{"formula": "NbMoS3", "sg": "P21/m", "xc": "PBE", "formation energy from the elements [eV/atom]": -0.94}